We ran GGA-PBEsol on Cu (Fm-3m) and found that its elastic stiffness coefficient c44 is 92.55 GPa, its νH is 0.341, its polycrystalline P-wave velocity is 5.128 km s⁻¹, its speed of sound (shear waves, polycrystal) is 2.518 km s⁻¹ and its elastic Debye temperature θD is 374.8 K. When it is measured, the C44 is 75 GPa (cubic, single crystal, 298 K), the Poisson's ratio is 0.36 (commercially pure), the longitudinal speed of sound is 4560 m/s, the transverse speed of sound is 2.25 km/s (torsion wave in bar) and the Debye temperature is 315 K (fcc, mean value).
We ran optB88-vdW on trigonal Se (P3221) (+1% uniaxial strain along [0001]) and found that its effective mass of electrons is 0.11 m0.
We ran r²SCAN on InAlBN3 (P3m1) and found that its effective mass of electrons is 0.28 m0.
We ran r²SCAN on CuIn (#187) and found that its near-Fermi-level density of states (DOS, window half-width ≈ 0.2 eV) is 0.290 states/eV per atom.